First-principles data

Calculations on AsBi3In4 [R3m] (lattice fixed to that of Ga4AsBi3) with DFT (r2SCAN) yield a mean nearest-neighbour (NN) spacing of 2.654 Å and an average In-site bond length (4 nearest neighbors) of 2.685 Å. With DFT (r2SCAN), we obtain for PtPd6Ag [Fm-3m] (on the lattice of PtPd6Cu) a mean nearest-neighbour (NN) spacing of 2.742 Å and an average Ag-site bond length (12 nearest neighbors) of 2.742 Å. With DFT (r2SCAN), we obtain for Cd2MgSe2Te [Immm] (lattice fixed to that of Pb2MgSe2Te) a mean nearest-neighbour (NN) spacing of 2.968 Å and an average Cd-site bond length (6 nearest neighbors) of 3.056 Å. With DFT (PBEsol), we obtain for Ga2AlAsSb2 [I-4m2] (-3% uniaxial strain along [110], other dimensions held) a mean nearest-neighbour (NN) spacing of 2.704 Å, a minimum first-shell coordination distance d_min of Ga of 2.691 Å and a longest Ga bond length in the first coordination shell of 2.839 Å. Calculations on ClO3Rb [P21/m] (lattice fixed to that of KO3Cl) with hybrid DFT (HSE06) yield a mean nearest-neighbour (NN) spacing of 1.742 Å and an average Rb-site bond length (9 nearest neighbors) of 2.968 Å. Calculations on AsH [Cm] with rev-vdW-DF2 (remark: doubtful) yield a mean nearest-neighbour (NN) spacing of 1.538 Å, a lattice constant a of 7.753 Å, a cell length b of 3.702 Å, a lattice parameter c of 4.579 Å and an average distance from the As site to the atoms in its nearest-neighbour shell of 1.538 Å. Calculations on ditungsten nitride (W2N) [P63/mmc] (+4.5% biaxial strain in (10-10), no Poisson relaxation) with DFT (r2SCAN) yield a mean nearest-neighbour (NN) spacing of 2.219 Å, a minimum first-shell coordination distance d_min of N of 2.219 Å and a longest N bond length in the first coordination shell of 2.252 Å. Calculations on C6VZr5 [P-3m1] (lattice fixed to that of Ta5VC6) with DFT (r2SCAN) yield a mean nearest-neighbour (NN) spacing of 2.198 Å and an average Zr-site bond length (6 nearest neighbors) of 2.233 Å. With DFT (r2SCAN), we obtain for SSeSn4Te2 [R3m] (lattice fixed to that of Pb4SSeTe2) a mean nearest-neighbour (NN) spacing of 2.972 Å and an average Sn-site bond length (6 nearest neighbors) of 3.166 Å. Calculations on CoNi5 [P-62m] (lattice fixed to that of CoPd5) with DFT (PBEsol) yield a mean nearest-neighbour (NN) spacing of 2.693 Å and an average Ni-site bond length (12 nearest neighbors) of 2.711 Å. With hybrid DFT (HSE06), we obtain for GaInS2Se [Cm] (+2.25% biaxial strain in (001), no Poisson relaxation) a mean nearest-neighbour (NN) spacing of 2.377 Å, a minimum first-shell coordination distance d_min of S of 2.332 Å and a longest S bond length in the first coordination shell of 2.530 Å. With DFT (r2SCAN), we obtain for Na2SbTe4Y [P2/m] (lattice fixed to that of Na2LaSbTe4) a mean nearest-neighbour (NN) spacing of 3.172 Å and an average Y-site bond length (6 nearest neighbors) of 3.131 Å.